Simulation summary

According to HSE06 on r²SCAN+rVV10 geometries, monoclinic (P21/c) ZrO2 with Al on 18.8% of the cation sites and compensating vacancies on 4.69% of the O sites (stress-free, one quasi-random Zr26Al6O61 cell) (remark: not checked against measurements; the polar phase is strongly distorted) has an energy relative to the polar Pca21 phase of -87.3 meV per formula unit.

According to optB88-vdW//rev-vdW-DF2, the reaction 5 Al(CH3CH(CH2)CH3)3(g) + TiCpCl3(g) → Al3Ti(s) + AlCp(g) + AlCl3(g) + 15 CH3C(CH2)CH3(g) + 15/2 H2(g) (remark: this method missed its lab check, putting depositions too far uphill) has an electronic reaction energy of 11.93 eV, a reaction free energy with each gas at 1 bar (200 °C) of -3.22 eV, a reaction free energy with each gas at 1 bar (300 °C) of -5.90 eV and a reaction free energy with each gas at 1 bar (400 °C) of -8.60 eV.

At the rev-vdW-DF2 level, the reaction Mo(NH3)(Cp)* → Mo(NH3)* + (Cp)* on Mo/N-terminated β-Mo2N(001) (remark: this method missed its lab check; DFT didn't follow the whole path) shows an activation barrier from the adsorbed reactant of 0.86 eV.

According to r²SCAN+rVV10, the reaction Si-C + HF → Si-F + H-C of one molecule with one Si-C bond in SiOCN glass (H atomic fraction 11%, model stoichiometry Si40O40N18C10H14) (at one 1.88 Å bond picked as typical, with the attacked Si bonded to 2 O, 1 N and 1 C, and the leaving C to 2 H and 2 Si at angles of 106°, 106° and 129° to the bond, with the molecule beside it, before it reacts) (remark: the glass is a bond-switching model) has a Bader charge of the attacked Si of 3.11 e, a Bader charge of the leaving C of -1.50 e, a Bader charge of the molecule's F of -0.80 e and a Bader charge of the transferred H of 0.75 e.